Simulation summary

[HSE] single Si vacancy in the near-interface region of Al2O3 on (001)-oriented Si, in Si, d = 4.6 Å from interface 1 (top Si(001) face/Al2O3), site CN = 4 (Si) (remark: one site in one model; a metastable level; the defect moves or rebonds away from this site; a nearby site is lower; a lower state of another sort isn't counted; includes a wider rearrangement of the stack; not converged with the cell's size; this method missed its lab check; includes rebonding): vertical charge transition level above the Si VBM (charge -1 → -2) = 1.46 eV, vertical charge transition level above the Si VBM (charge -2 → -1) = 0.86 eV, mass-weighted displacement ΔQ between charge states -1 and -2 = 17.4 amu^½ Å
[HSE] monoclinic cobalt monogermanide (remark: not checked against measurements; this method has a lower state, which isn't used): ρλ product (constant mean free path), xx, along a = 43.6 ×10⁻¹⁶ Ω m², ρλ product (constant mean free path), yy, along b = 6.00 ×10⁻¹⁶ Ω m², (ρλ)_zz, constant mean free path = 17.9 ×10⁻¹⁶ Ω m², ρ·λ figure of merit, xz component (constant mean free path) = 0.869 ×10⁻¹⁶ Ω m², ρλ averaged over directions at constant λ = 12.2 ×10⁻¹⁶ Ω m²
[r2SCAN on HSE06 geometries] alpha-alumina [R-3c], Ru-for-Al substitution, charge 0, spin 1/2, about C3 symmetry, nucleus: Ru with 6 O at 2.00 to 2.03 Å, part of the defect and with the most spin: N↑ − N↓ in the atom's Voronoi cell = 0.811 electrons
[HSE] monoclinic ZrO2 [P21/c], interstitial C, net spin 1 μB at charge -3 and 0 μB at charge -4, in a metastable form at charge -4 (remark: one charge is never the lowest (negative U); the same atoms are lower as another defect; the host also self-traps holes; such values missed their lab check): luminescence band width at 0 K for capture of a hole by the defect with charge -4 = 0.45 eV
[HSE] monoclinic HfO2 [P21/c], C on O's site next to Sc on Hf's site, charge +1, spin 1, on the O site with 3 Hf at a mean 2.08 Å, about C1 symmetry, nucleus: Hf with 7 O at 2.03 to 2.32 Å, 3.16 Å from the atom with the most spin (remark: the ground state is unsure; the isotropic part lacks core polarization): hafnium-177 hyperfine interaction tensor eigenvalue closest to zero = 15.6 MHz, intermediate-magnitude principal value of the ¹⁷⁷Hf hyperfine tensor = 16.0 MHz, ¹⁷⁷Hf HFC principal value Aii (greatest in magnitude) = 19.3 MHz
[r2SCAN+rVV10 with HSE06 band edges] cubic Al4Sb3As [P-43m], Rh-for-Al substitution, atomically ordered alloy, growth limit most favourable to defect formation, rhodium and aluminum chemical potentials of -1.83 and -0.48 eV, respectively, measured from the elements (remark: not checked against measurements): formation energy in the -1 charge state with the Fermi level at the valence band maximum = 4.19 eV, formation energy in the -2 charge state with the Fermi level at the valence band maximum = 5.65 eV, formation energy in the -3 charge state with the Fermi level at the valence band maximum = 7.88 eV
[rev-vdW-DF2] Ru(dmbd)(CO)3 adsorbed on Al-terminated RuAl(100) precovered with 6.2 CH3 per nm², 1.61 nm² cell, dmbd: 2,3-dimethylbutadiene: total net Bader charge summed over the adsorbate atoms = -0.09 e, ΔΦ (after minus before adsorption) = -1.10 eV, largest harmonic frequency of the adsorbed species = 3114 cm^-1
[LAK ΔSCF on r2SCAN geometries] amorphous In-Zn oxide (In:Zn = 2:1), O atom (neighbours Zn at 1.95 Å (which has 4 O), Zn at 1.99 Å (4 O), In at 2.14 Å (5 O), In at 2.52 Å (6 O); 3.9 Å from the defect) at an O vacancy (charge +2; the missing O was bonded to 4 In; nearest metals In at 2.3 Å, In at 2.4 Å, In at 2.5 Å, In at 2.8 Å and Zn at 3.4 Å) (remark: not checked against measurements; a learned potential made the glass; without the cell's charged background, about 0.2 eV higher per unit of positive charge): core-electron binding energy shift ΔCEBE of O 1s from the O mean in the defect-free film = 0.15 eV
[r2SCAN on HSE06 geometries] 3C-silicon carbide [F-43m], Al–Al complex (Al_Si–Al_Si), 3C polytype, charge -1, spin 1/2, about C2v symmetry, nucleus: C with 4 Si at 1.87 to 1.89 Å, 3.0 Å from the atom with the most spin, mean of 4 alike: N↑ − N↓ in the atom's Voronoi cell = 0.024 electrons
[r²SCAN] In-Ga-Zn oxide (amorphous, 1:4:1 metal atomic ratio), O atom (bonded to 1 In, 2 Ga and 1 Zn; 2.60 Å from the defect) at an O vacancy (charge 0; the missing O was bonded to 3 Ga and 1 Zn; nearest metals Ga at 1.4 Å, Ga at 1.8 Å, Ga at 2.4 Å, Zn at 2.5 Å and Ga at 3.7 Å) (remark: such values missed their lab check; a learned potential made the glass): ¹⁷O C_Q = 2.50 MHz, EFG asymmetry parameter η = 0.79
[optB88-vdW//rev-vdW-DF2] the reaction Ru(EtCp)2* → Ru(EtCp)* + (EtCp)* on Ru(10-15) precovered with 11.8 H per nm², 1.69 nm² cell (remark: the same calculation in rev-vdW-DF2 missed its lab check on clean surfaces' barriers; an adsorbate's ring lies on the surface, and has nearly left its metal; an adsorbed state may be short-lived): energy barrier for the surface reaction from the adsorbed initial state = 0.54 eV
[r2SCAN+rVV10] AlN(10-10), with one NH2 on each top Al and one H on each top N, band of the antisymmetric N-C stretch of CH3 bonded to N (mixed with the rock of CH3 bonded to N; the lower in wavenumber of 2 such; one mode per cell) at the reacting site after the step N-H* + Hf(NMe2)4 → N-Hf(NMe2)3* + HNMe2, 0.9 nm² cell (remark: the product may have lower forms): mean length of the bonds involved in the stretch = 1.454 Å
[GGA-PBEsol] SiO2(101) (α-cristobalite, 4.9 single silanols/nm²), band of the Hf-O stretch of O bonded to Ge and Hf (mixed with the skeletal bend at Ge bonded to four O; one mode per cell) at the reacting site after the step Ge-O-H* + Hf(NMe2)4 → Ge-O-Hf(NMe2)3* + HNMe2 (earlier: GeCl4 binds at O-H and loses Cl as HCl, then H2O replaces the grafted group's Cl with OH, releasing HCl (three times)), 1.6 nm² per periodic cell (remark: not checked against measurements; the product may have lower forms; less sure, as it couples to atoms that were held; rough, from few k-points): IR band intensity per simulation cell (sum over both field directions parallel to the surface) = 120 km/mol
[RPBE-D3(0) on r2SCAN+rVV10 geometries] single N atom on free-standing graphene with a 5-7-7-5 (Stone-Wales) defect (remark: r2SCAN+rVV10 missed the one such barrier measured; bonds of the sheet break open; partly strain, at r2SCAN+rVV10's lattice constant): transition-state energy ETS for penetration (isolated-atom reference) = -1.29 eV, energy of the penetration transition state referenced to ½ N2 = 3.74 eV, transition-state energy for passing through, relative to an adatom on the pristine sheet = -0.63 eV
[r2SCAN with semicore states] amorphous In-Ga oxide (In:Ga = 2:1), O atom (bonded to 3 In and 1 Ga at 1.89 to 2.46 Å), defect-free, quenched sample 5 (remark: such values missed their lab check; a learned potential made the glass): ¹⁷O C_Q = 1.41 MHz
[r2SCAN on HSE06 geometries] c-boron nitride, O–vacancy complex (O_N–Va_B), charge +1, spin 3/2, about C3v symmetry, nucleus: O with 3 B at 1.55 Å, part of the defect, 2.81 Å from the atom with the most spin (remark: a state with opposed spins is lower; not HSE06's ground state): ¹⁷O CQ = 6.08 MHz, N↑ − N↓ in the atom's Voronoi cell = 0.064 electrons